compound & space group & system & theory & remark & result \\
\hline
amorphous InGaZnO_x (In/Ga/Zn molar ratio 1/2/1) & - & In atom (neighbours O at 2.08, 2.20, 2.23 and 2.31 Å; nearest metal Ga at 2.91 Å; 1.47 Å from the defect) with the most spin in its sphere at an O vacancy with one H 3.8 Å away (charge 0; as H on metal; the missing O was bonded to 1 In and 2 Ga; the metals nearest to the vacant site are In at 1.5 Å, Ga at 1.8 Å, Zn at 2.3 Å, Ga at 2.8 Å and Zn at 3.7 Å) & LAK on r²SCAN geometries & a learned potential made the glass; this form is never the stable one in HSE06 & local s spin magnetization inside the PAW sphere 0.107 electrons; p-projected spin density integrated over the atomic PAW sphere 0.084 electrons; d-orbital spin population in the atom's PAW sphere 0.003 electrons \\
otherwise H-covered Si(110) & - & band of the wag of BH2 bonded to two Ge (one mode per cell) at the reacting site after the step B2H6(g) → BH3* + BH3(g) (at two bonded surface atoms (bare Ge and bare Ge)), 1.3 nm² cell & DFT-PBEsol & the product may have lower forms & harmonic vibrational wavenumber ν̃ 676 cm-1 \\
the aqueous reaction S(O)2(OH)(OOH) + SiH(OSiH3)3 → H2SO4 + Si(OH)(OSiH3)3 & - & undissociated molecules at 1 mol/L in pure water, no explicit solvent & LC-ωPBE-D3(BJ)/SMD//B3LYP-D4 & checked against only a few measurements & Gibbs free energy of reaction at 25 °C -469.3 kJ mol⁻¹ \\
clean aluminum (111) surface & - & ordered monolayer of the thiol C6H6S (R-SH → RS* + ½ H2, R = phenyl), 4.84 molecules/nm², 2 per cell & rev-vdW-DF2 & this kind of calculation missed its lab check; such changes were mostly too negative; a thicker slab binds a little more weakly & WF shift vs. uncoated substrate -0.81 eV \\
ZnInGaO$_{4}$ & R3m & P dopant on an O site (P$_{\mathrm{O}}$), site 3a, first coordination shell 3 × Ga, average site–Ga distance 1.91 Å & r²SCAN with HSE06 band edges & a charge may not be stable; an unsure finite-size correction; the host's gap may be too narrow; this method missed its lab check & (1+/5+) defect level above the top of the valence band 2.14 eV; (1+/5+) defect level below the bottom of the conduction band 0.89 eV \\
reaction (Cp)* → cyclo[CCHCHCHCH]* + H* on Si-terminated hexagonal MoSi2(10-11) & - & - & harmonic transition-state theory on r²SCAN+rVV10//rev-vdW-DF2 & the same calculation in rev-vdW-DF2 missed its lab check on barriers & base-10 logarithm of the forward reaction rate constant in s⁻¹ at 200 °C 0.6; base-10 logarithm of the forward reaction rate constant in s⁻¹ at 300 °C 2.6; base-10 logarithm of the forward reaction rate constant in s⁻¹ at 400 °C 4.1; base-10 logarithm of the per-site reverse rate constant in s⁻¹ at 300 °C and unit coverages -3.7 \\
the reaction Ni(CH3)Cl* + H* → NiCl* + CH4* on Al-terminated NiAl(100) & - & - & RPBE//rev-vdW-DF2 & - & activation barrier with respect to the separately adsorbed reactants 1.00 eV \\
scission of surface-bound Al(CH$_{3}$)$_{3}$ into surface-bound Al(CH$_{3}$)$_{2}$ and CH$_{3}$ on Ru(0001) predosed with O to 9.8 atoms/nm² & - & slab cell with a surface area of 1.02 nm² & harmonic transition-state theory on rev-vdW-DF2 & this method missed its lab check on clean surfaces' barriers; any barrier to entering the layer is left out; no saddle, as the path falls straight to the products; may be too fast, as any rise to the separated fragments isn't counted & decadic logarithm of the reactive sticking coefficient at 300 °C in the absence of blocking by the layer 0.0 \\
TiO$_{2}$ & P4$_{2}$/mnm & rutile-type, [110] uniaxial tension, all other stress components relaxed & DFT-r2SCAN & - & d(Ti–O) of the most stretched bond at tensile strain ε = 0% 1.981 Å \\
the reaction WBr5* → WBr4* + Br* on Si-terminated tetragonal WSi2(112) precovered with 5.6 I per nm² & - & 1.24 nm² cell & RPBE//rev-vdW-DF2 & the surface itself rearranges; the layer has a lower arrangement that the search missed; the layer rearranges into a higher form than its reference, and a lower one may exist; may include a further rebuilding of the surface; the reactant is unbound in this method, so this means little & intrinsic activation energy of the surface step, from the adsorbed reactant 1.49 eV \\
gaseous Ta(NH2)F4 & - & - & ωB97X-D3(BJ) & - & electric dipole moment 2.53 D \\
AlAs & - & vacancy–Te complex (Vac$_{\mathrm{Al}}$–Te$_{\mathrm{As}}$), charge -2, atom: Al with 3 As at 2.45 Å and 1 Te at 2.63 Å, 2.6 Å from the defect & DFT-r2SCAN & - & ground-state Bader charge of Al 1.97 e; Al Bader charge variation ΔQ with respect to the perfect lattice -0.02 e \\